CsRbFeO<sub>2</sub> [P2<sub>1</sub>2<sub>1</sub>2<sub>1</sub>] / PBE+U / a-axis lattice constant: 5.856 angstrom / cell length b: 6.987 angstrom / c-axis length: 13.49 angstrom
Ti<sub>3</sub>Co<sub>2</sub>NiSi<sub>3</sub> [Amm2] / DFT-PBE / a-axis lattice constant: 3.703 angstrom / cell length b: 10.44 angstrom / c-axis length: 6.075 angstrom / density: 5.718 g/cm³ / nearest-neighbor distance averaged over all atoms: 2.415 angstrom / minimum first-shell coordination distance d<sub>min</sub> of Ti: 2.571 angstrom
ordered Ga<sub>0.5</sub>Al<sub>0.5</sub>Sb [Cm], -1.5% uniaxial strain along [010] / DFT-r2SCAN / a-axis lattice constant: 14.47 angstrom / cell length b: 4.295 angstrom / c-axis length: 12.38 angstrom / density: 4.874 g/cm³ / nearest-neighbor distance averaged over all atoms: 2.654 angstrom / minimum first-shell coordination distance d<sub>min</sub> of Ga: 2.647 angstrom
AuAgPb<sub>3</sub> [C2], -1.5% uniaxial strain along [001] / DFT-r2SCAN / a-axis lattice constant: 11.48 angstrom / cell length b: 6.789 angstrom / c-axis length: 6.858 angstrom / density: 11.69 g/cm³ / nearest-neighbor distance averaged over all atoms: 2.921 angstrom / minimum first-shell coordination distance d<sub>min</sub> of Pb: 2.889 angstrom